DFT results

Formula	Space group	System	Method	Result	measured
strontium thorium telluride (SrTh₂Te₅)	I4/mcm, No. 140	-	HSE06	calculated least direct gap 0.43 eV	-
BNTi₂	Cmcm, No. 63	-	r²SCAN+rVV10	density 4.99 g/cm³; energy above competing phases 18 meV/atom; cohesive energy 6.71 eV/atom; states at Fermi level 0.34 per eV per atom	-
CuAl	Pm-3m	(111) surface	r2SCAN	work function 4.60 eV	-
Y3ThBi4	Cmmm	-	r²SCAN+rVV10	density 8.71 g/cm³; energy above competing phases 2 meV/atom; cohesive energy 4.75 eV/atom; states at Fermi level 0.29 per eV per atom	-
NiAs-type CuSn	P6₃/mmc, No. 194	-	the Boltzmann equation for a metal (on r²SCAN's electron-phonon coupling, with PBEsol's spin-orbit correction)	mean free path of electrons at 300 K in r2SCAN, with any correction for spin-orbit coupling 15.7 nm; phonon-limited resistivity at 300 K 6.12 μΩ cm; resistivity at 300 K of a square wire 8 nm wide in r2SCAN, with any correction for spin-orbit coupling 16.8 μΩ cm; Drude lifetime of the electrons at 300 K in r2SCAN, with any correction for spin-orbit coupling 11.9 fs; ratio of the highest to the lowest resistivity by direction in r2SCAN, with any correction for spin-orbit coupling 1.32; phonon-limited resistivity at 300 K along the best direction in r2SCAN, with any correction for spin-orbit coupling 5.63 μΩ cm	-
Sr2Ti3O8	C2/m	-	r2SCAN	static permittivity 84.0	-
gallium aluminum telluride (GaAl₂Te₃)	C2/m, No. 12	-	r²SCAN+rVV10	net moment 0.00 μB/atom	-
forsterite (dimagnesium silicate)	-	-	r2SCAN	density 3.23 g/cm³; energy above competing phases -28 meV/atom; cohesive energy 5.86 eV/atom	density = 3.22 g/cm³ (forsterite, specific gravity)